## O at the Σ7 (321)[-111] symmetric tilt grain boundary in fcc Ir, substituting for Ir on the boundary plane, one solute atom per 0.83 nm²
r²SCAN results
remark: this method missed its lab check; the solute relaxes over 1 Å off that site
solute segregation energy, referenced to a substitutional site in bulk Ir (negative values favour segregation): -0.65 eV